{"formula": "Sr2ZrTiO6", "sg": "Amm2", "xc": "PBEsol", "remark": "doubtful", "hole mass (harmonic mean over directions) [m_e]": 1.387}
{"formula": "CdMnCl4", "case": "nanosheet, uniaxially strained in-plane by -2%, normal to a shortest lattice vector", "xc": "PBEsol", "remark": "doubtful", "hole mass (harmonic mean over directions) [m_e]": 1.665}
{"formula": "WMoS4", "sg": "R3m, No. 160", "case": "[1-100] axis strained uniaxially by -1.5%", "xc": "PBE+D3(BJ)", "hole mass (harmonic mean over directions) [m_e]": 0.685, "energy relative to the unstrained cell [meV/atom]": 2.948, "uniaxial stress, positive in tension [GPa]": -3.547}
{"formula": "CdZnTe2", "sg": "R3m, No. 160", "case": "-1% isotropic strain within the (0001) plane", "xc": "PBE+rVV10L", "hole mass (harmonic mean over directions) [m_e]": 0.147}
{"formula": "Al2PAs", "sg": "R3m, No. 160", "xc": "r²SCAN", "hole mass (harmonic mean over directions) [m_e]": 0.333}
{"formula": "CdSnO2", "sg": "P4mm", "case": "at 1.5 GPa", "xc": "r2SCAN+rVV10", "hole mass (harmonic mean over directions) [m_e]": 0.681}
{"formula": "CdMgZn2Se4", "sg": "P-42m, No. 111", "xc": "SCAN", "hole mass (harmonic mean over directions) [m_e]": 0.330}
{"formula": "LiNbCl6", "sg": "R-3, No. 148", "case": "[0001] axis strained uniaxially by -2.4%", "xc": "PBEsol", "hole mass (harmonic mean over directions) [m_e]": 0.906, "energy relative to the unstrained cell [meV/atom]": 1.847, "uniaxial stress, positive in tension [GPa]": -0.886}